DFT results

Calculations on Fe₄La₂AsPN₂ [Amm2, #38] with PBEsol+DMFT yield a largest lasting moment of a d shell in the paramagnet of 1.812 μB, a largest instantaneous moment of a d shell of 2.396 μB and a mass enhancement of the quasiparticles of 3.633.

With EAM (force field), we obtain for the (101̄0) facet of W₆Ta [R3̄, #148] (film thickness 6.8 Å) a surface energy of 2.69 J/m².

With r²SCAN+D3(BJ), we obtain for Au₃Rb₂CsSb₂ [R3̄m, #166] a hole mass (harmonic mean over directions) of 0.492 m_e.

With PBEsol+DMFT, we obtain for NiCu₂Mn [P4/mmm, #123] a theoretical band gap of 0.00 eV.

With r²SCAN, we obtain for Rh₃VLa₂As₄ [C222, #21] a density of states within about 0.4 eV of the Fermi level of 0.463 states/eV per atom, a spin polarisation near the Fermi level of 8.59 % and a largest spin moment on one atom of 2.218 μB.

Calculations on substitutional selenium on the tellurium site (site 2 of 2) in In₄SbTe₃ [I4/mmm, #139] (1 of 12 replaced) with GGA-PBEsol yield a density of states within about 0.4 eV of the Fermi level of 0.342 states/eV per atom.

With mBEEF, we obtain for the (100) surface of LaZn2GaAl [Imm2] (10.5 Å film) (remark: doubtful: it includes the strain energy of another functional's geometry) a surface energy of 1.23 J/m².

With SevenNet-l3i5 (machine-learned potential), we obtain for SnNiRhLaSb [P4/nmm, #129] (remark: without LO-TO splitting) a highest zone-center phonon of 210 cm⁻¹.

Calculations on the (100) facet of AgLi₂NaI₄ [I4̄2m, #121] (film thickness 6.6 Å) with HSE yield a theoretical smallest direct gap of 3.536 eV.

Calculations on a neutral hydrogen self-interstitial in AlNaRb₂H₆ [Fm3̄m, #225] (vs. pure elements, 40 atoms/cell) with HSE (remark: doubtful: it includes the strain energy of another functional's geometry) yield a formation energy of 2.03 eV.

With vdW-DF-cx, we obtain for a neutral phosphorus vacancy defect (6-fold site) in Au₂RbCs₃P₂ [Pm, #6] (vs. pure elements, 32 atoms/cell) (remark: doubtful: it includes the strain energy of another functional's geometry) a formation energy of 3.10 eV.

With HSE, we obtain for the (100) facet of Ag₇Au₃ [C2/m, #12] (film thickness 7.9 Å) (remark: doubtful: it includes the strain energy of another functional's geometry) a surface energy of 0.94 J/m².

Calculations on the (010) surface of La2PdGe2 [C2/m] (6.6 Å film) with vdW-DF3-opt1 yield a theoretical band gap of 0.00 eV.

With WC, we obtain for Ga substituting for Ti in Ba2ZrTiO6 [Fm-3m] (1 in 4) (remark: doubtful) a net spin moment of the cell of 0.003 μB and a largest spin moment on one atom of 0.000 μB.

Calculations on PtCoFe₂B₂ [Fmm2, #42] with PET-OMat-S (machine-learned potential) yield a volume of 9.9 Å³ per atom.

Calculations on a neutral palladium vacancy defect (site 1 of 3) in Ni₄Pd₃PtSi₈ [Pm, #6] (vs. pure elements, 32 atoms/cell) with r²SCAN yield a formation energy of 2.43 eV.

With HSE, we obtain for the (110) facet of Pb₅SSe₂Te₂ [I4mm, #107] (film thickness 8.8 Å) an electron affinity of 3.54 eV.

Calculations on Hg2ZnTe3 [I-4m2] with GGA-PBEsol (remark: without LO-TO splitting) yield a highest zone-center phonon of 171 cm⁻¹.

With GGA-PBEsol, we obtain for the (010) surface of V2TiMoO8 [Immm] (9.8 Å film) a magnetic moment of 0.27 μB per atom.

With PBEsol+D3(BJ), we obtain for CdNaSb [P4/nmm, #129] a theoretical widest gap near the Fermi level of 0.384 eV and a theoretical gap between filled and empty levels of 0.384 eV.

Calculations on Sr3CoC3PN2 [Pm] with r²SCAN50 yield a theoretical band gap of 3.01 eV.

Calculations on a 2D form of In₄S₃Se₃ [Pm, #6] (2-layer slab) with PBEsol+D3 (remark: doubtful) yield an ionization energy of 4.58 eV.

Calculations on Cu₂Ni₅Co₃ [P3m1, #156] with DFT-LDA yield a density of states within about 0.4 eV of the Fermi level of 1.196 states/eV per atom, a spin polarisation near the Fermi level of -59.89 % and a largest spin moment on one atom of 1.608 μB.

Calculations on CrCuBaAs₂ [I4̄m2, #119] with MVS yield a magnetic moment of 0.60 μB per atom.

With SevenNet-l3i5 (machine-learned potential), we obtain for a neutral chromium vacancy defect (site 1 of 2) in Cr₂MnGeSe₆ [R3, #146] (vs. pure elements, 30 atoms/cell) a formation energy of 1.42 eV.

With PET-OMat-S (machine-learned potential), we obtain for substitutional sulfur on the chlorine site (site 1 of 2) in SnCdNa₂Cl₆ [R3, #146] (1 of 24 replaced) a substitution energy of 2.24 eV.

Calculations on GaAl5N6 [Amm2] with HSE yield a theoretical widest gap near the Fermi level of 4.207 eV and a theoretical gap between filled and empty levels of 4.207 eV.

With HSE12s, we obtain for Rh₇Nb₃ [C2/m, #12] a theoretical band gap of 0.00 eV.

With r²SCAN, we obtain for Ga substituting for Al in TiRuRhAl [F-43m] (1 in 8) a density of states within about 0.4 eV of the Fermi level of 0.130 states/eV per atom.

Calculations on the (100) surface of La2Pd2Ge [P4/mbm] (11.3 Å film) with r²SCAN yield a work function of 2.68 eV.

With GGA-PBEsol, we obtain for the (10-10) surface of Ba2Pt2Al [R-3m] (3.8 Å film) (remark: doubtful: the cells may differ in a second way, such as a distortion that only some of them made, so their differences needn't come from the stated change) a surface energy of 0.57 J/m².

Calculations on the (001) facet of Ga₁₂Mg [Im3̄, #204] (film thickness 3.9 Å) with r²SCAN yield a work function of 4.28 eV.